Calculated properties

Formula  Symmetry  System  Functional  Remark  Isotropic ²⁵Mg hyperfine coupling a [MHz]  Axial ²⁵Mg hyperfine coupling b (A∥ = a + 2b) [MHz]
MgO  -  boron incorporated on the magnesium sublattice, charge 0, spin 1/2, about C3v symmetry, nucleus: Mg with 6 O at 2.05 to 2.38 Å, 3.89 Å from the atom with the most spin, mean of 3 alike  HSE06  the isotropic part lacks core polarization  -2.77  -0.17
alpha-quartz SiO₂  P3₂21, trigonal  complex of the fluorine interstitial and magnesium incorporated on the silicon sublattice, charge -2, spin 1/2, about C1 symmetry, nucleus: Mg with 4 O at 1.89 to 2.19 Å and 1 F at 2.09 Å, part of the defect, 2.19 Å from the atom with the most spin  r2SCAN on HSE06 geometries  the isotropic part lacks core polarization  1.33  -0.50